hydrogen at the Σ7 (21-30)[0001] symmetric tilt grain boundary in hcp ruthenium, preferred segregation site, areal solute density 1/0.61 nm⁻² by r²SCAN → shortest H-Ru distance from the solute 1.88 Å, Bader charge of the H solute -0.22 e, Voronoi volume of the H solute 8.9 Å³